- Na3TeF [Pm-3m]: MACE-MPA-0 (machine-learned potential) average volume per atom 21 A^3/atom
- MgAl3O [Pm-3m]: hybrid DFT (HSE06) average volume per atom 16 A^3/atom
- NaSiH [P21/m]: AM05 average volume per atom 17 A^3/atom
- CdBe7S5Se3 [P3m1], +0.5% biaxial strain in the (0001) plane: DFT (r2SCAN) average volume per atom 17 A^3/atom